Computed values

- monoclinic GaInTe2 [No. 10]: LDA (remark: doubtful: it includes the strain energy of another functional's geometry) formation energy -0.25 eV per atom
- tetragonal cadmium(II) sulfide [No. 119], -0.5% biaxial strain in the (001) plane: PBE0@PBE calculated widest gap near the Fermi level 2.596 eV, calculated gap between filled and empty levels 2.596 eV [lab value: unstrained CdS (wurtzite, P63mc): band gap 2.45 eV (direct)]
- rhombohedral Sn2GeSi(11-20) [No. 160], H-capped slab of thickness 4.3 Å: optB86b-vdW ionization potential 5.06 eV
- orthorhombic Ni2PdPt3Fe2 [No. 65], Au_Pt (next to 4 Fe, 4 Ni and 4 Pt), 16.7% Au doping: GGA-PBEsol density of states within about 0.4 eV of the Fermi level 0.964 states/eV per atom, spin polarisation near the Fermi level -53.97 %, net spin moment of the cell 18.39 μB, largest spin moment on one atom 3.209 μB
- monoclinic Zr2HfS4Se2 [No. 8]: PBE+D3(BJ) density 5.269 g/cm³, mean distance to the nearest neighbour 2.571 Å, lattice constant a 13.34 Å, lattice constant b 3.660 Å, lattice constant c 8.629 Å, β of the conventional cell 104.4 °
- hexagonal CuAl(11-20) [No. 187], 6.9 Å thin film: GGA-PBEsol surface energy 1.28 J/m²
- triclinic Sb4Se3Te3 [No. 2]: GGA-PBEsol lattice constant a 4.144 Å, lattice constant b 7.182 Å, lattice constant c 10.00 Å
- monoclinic SnVSe4 [No. 10], isolated sheet, 2L: LDA work function 5.67 eV